Calculated properties

formula, space group, system, theory, energy of substitution [eV]
trigonal MgMn2Te3, "P-3m1, no. 164", "Cu atom occupying a Mn lattice site (next to 1 Mg, 1 Mn and 6 Te), site fraction 1/12", GGA-PBE, 0.59